Calculated properties

HSE06 (relaxed in HSE06) run on oxygen vacancy (V_O) in amorphous indium zinc oxide with In:Zn = 1:3 (remark: a learned potential made the glass; probably too shallow; leaves out levels buried in the valence band; some of its traps are shallow in r2SCAN, and may ionise in a larger cell) finished: σ_sites of the occupied KS defect level, charge 0 = 0.25 eV
HSE06 run on HfZrO4 [Cmmm], interstitial Ti, with the pure elements as reservoirs (remark: a lower state may be missing; a hybrid suits this metal reservoir poorly; not checked against measurements) finished: E_form at the VBM (q = 0) = 2.63 eV, E_form at the VBM (q = -1) = 7.63 eV, E_form at the VBM (q = -2) = 12.77 eV
r2SCAN+rVV10//rev-vdW-DF2 run on elementary step CCCCC* → CCCC* + C* on CoSi2(111) with Si termination (remark: not checked against measurements; the surface itself rearranges) finished: energy change of the surface reaction, each species adsorbed on its own = 0.80 eV
DD-RSH-CAM run on 4H-SiC [P6_3mc], Ca atom occupying a C lattice site, Wyckoff 2b site, 4-fold coordinated by Si, mean neighbour distance 1.88 Å (remark: a further charge may be stable) finished: highest stable charge state = 4 e
ωB97M-V//r2SCAN+rVV10 run on SiCl4 adsorbed at the bare (001) face of monoclinic WO3, 0.92 intact molecules per nm² (remark: not checked against measurements) finished: E_slab+ads − E_slab − E_ads,free = -0.57 eV
RPBE//r2SCAN+rVV10 run on TiN (100), bare, reaction ethanedithiol → C2H5S2* + H* (by S-H scission, with the H going to the surface's N; ethanedithiol = 1,2-ethanedithiol), surface cell area 1.16 nm² (remark: r2SCAN+rVV10 missed its lab check on barriers) finished: apparent activation energy relative to the separated reactants = 0.25 eV
harmonic transition-state theory on RPBE//rev-vdW-DF2 run on surface reaction Al(CH3)2_ads → Al(CH3)_ads + CH3_ads over Mo(110) (remark: no saddle, as the path falls straight to the products) finished: base-10 logarithm of the forward reaction rate constant in s⁻¹ at 200 °C = 11.5, base-10 logarithm of the forward reaction rate constant in s⁻¹ at 300 °C = 11.6, base-10 logarithm of the forward reaction rate constant in s⁻¹ at 400 °C = 11.6, base-10 logarithm of the per-site reverse rate constant in s⁻¹ at 300 °C and unit coverages = 6.4
rev-vdW-DF2 run on reaction SiH2Cl2* → SiH2Cl* + Cl* on Ni/Si-terminated NiSi(111) precovered with 1.9 acac per nm², 1.54 nm² cell, acac: acetylacetonate (remark: not checked against measurements) finished: energy change of the surface reaction, each species adsorbed on its own = -1.00 eV
rev-vdW-DF2 run on the reaction Ti(CH3)F3* → TiF3* + CH3* on Al-terminated Al3Ti(110) finished: r(Ti···C) of the scissile bond in the transition structure = 3.68 Å, rigid-slab imaginary frequency at the first-order saddle point, given as a positive number = 82 cm-1, q_ads(TS), net Bader charge = -2.21 e, ZPE(TS) − ZPE(reactant state) = -0.05 eV
r2SCAN run on surface obtained by adding 0.8 HF units per nm² to clean Si(100) with p(2×2) dimer buckling, recoil ejection of H from the surface, H bonded to 1 surface Si atom and 0.07 Å lower than the highest atom, initial velocity along the outward normal, 1.18 nm² supercell, T = 0 K finished: initial length of the H–Si bond to the surface = 1.49 Å, pre-recoil Bader charge Q_B of the H that receives the kick = -0.60 e
harmonic transition-state theory on RPBE//rev-vdW-DF2 run on CHCHCHCHC* dissociation to CCHCHCHC* + H* at the (10-15) surface of ruthenium finished: base-10 logarithm of the per-site reverse rate constant in s⁻¹ at 300 °C and unit coverages = 5.8
r2SCAN run on RuSi [Pm-3m], cleavage on the (100) plane, cut between atomic planes 1.46 Å apart, with Ru outermost on one side and Si on the other (remark: not checked against measurements; r2SCAN probably overstates the clean faces' magnetism) finished: relaxed work of separation W_sep in the 1×1 surface cell (both surfaces combined) = 6.12 J m⁻², sum of the unrelaxed surface energies of the two cleavage faces (γ_1 + γ_2) = 6.67 J m⁻², maximum traction under rigid separation = 42.6 GPa, crack opening at the maximum of the traction–separation curve = 0.49 Å, rigid decohesion energy per bond crossing the cleavage plane = 0.59 eV